Simulation summary

Task: estimate the r²SCAN+rVV10 result for PSbSr<sub>2</sub>Zn (Cmc2<sub>1</sub>, #36) (at T = 600 K).
Answer: 50% quantile of the κ<sub>L</sub>-weighted phonon frequency distribution for a 100 nm grain size 48 cm^-1 and 90% quantile of the κ<sub>L</sub>-weighted phonon frequency distribution for a 100 nm grain size 118 cm^-1

Q: What does r²SCAN+rVV10 give for MgSb2F12 (P-1) (at 300 K)?
A: The 50% quantile of the κ<sub>L</sub>-weighted phonon frequency distribution for a 100 nm grain size is 52 cm^-1 and the 90% quantile of the κ<sub>L</sub>-weighted phonon frequency distribution for a 100 nm grain size is 244 cm^-1.

Task: estimate the r2SCAN result for Gd<sub>2</sub>O<sub>4</sub>SiTe (Pbcm, #57) (at T = 600 K).
Answer: 50% quantile of the κ<sub>L</sub>-weighted phonon frequency distribution for a 100 nm grain size 63 cm^-1 and 90% quantile of the κ<sub>L</sub>-weighted phonon frequency distribution for a 100 nm grain size 293 cm^-1

Q: What does r2SCAN give for YNbN2 (P63/mmc) (at 600 K)?
A: The 50% quantile of the κ<sub>L</sub>-weighted phonon frequency distribution for a 100 nm grain size is 177 cm^-1 and the 90% quantile of the κ<sub>L</sub>-weighted phonon frequency distribution for a 100 nm grain size is 227 cm^-1.